{"compound": "Ba2NbSnO6", "space_group": "Pmm2", "method": "MACE-MPA-0 (machine-learned potential)", "remark": "doubtful", "polycrystalline shear modulus in the Voigt-Reuss-Hill approximation [GPa]": 74.43, "aggregate Young's modulus Y (VRH) [GPa]": 181.6, "polycrystalline Poisson's ratio ν (Hill average)": 0.220, "polycrystalline P-wave velocity [km s⁻¹]": 5.628, "shear sound speed (polycrystalline) [km s⁻¹]": 3.373, "elastic Debye temperature θD [K]": 452.7}
{"compound": "Sc2AlGaSiO8", "space_group": "Cm", "method": "r2SCAN+D3(BJ)", "calculated minimum direct energy gap [eV]": 4.360}
{"compound": "Ta2W2Mo3", "space_group": "C2/m", "system": "-2.4% equibiaxial strain in (001), other strain components zero", "method": "EAM (force field)", "E_strain [meV per atom]": 36.43, "mean in-plane stress (negative in compression) [GPa]": -15.73}
{"compound": "ScInN2", "space_group": "R-3m", "system": "+0.75% equibiaxial strain in (0001)", "method": "PBEsol", "lattice constant a [Å]": 3.276, "unit-cell parameter c [Å]": 15.50, "mass per unit volume [g cm⁻³]": 6.492, "average distance from each atom to its closest neighbor [Å]": 2.272, "d_min(Sc–first shell) [Å]": 2.253, "maximum distance from Sc to its first-shell neighbors [Å]": 2.253}
{"compound": "CrFeB4", "space_group": "P-6m2", "system": "uniaxial strain ∥ [1-100]: +1%", "method": "PBEsol", "mean atomic volume [Å3/atom]": 8}
{"compound": "GeSiC2", "space_group": "P63mc", "system": "on the lattice of SnSiC2", "method": "PBE", "bulk elastic modulus [GPa]": 86}
{"compound": "Ti3CoSi4", "space_group": "Pm", "method": "PBE", "density of states within about 0.2 eV of the Fermi energy [states/eV per atom]": 0.575}
{"compound": "TaNbCN", "space_group": "P3m1", "system": "at 2.5 GPa", "method": "PET-MAD-S 1.6 (machine-learned potential)", "mean atomic volume [Å3/atom]": 11}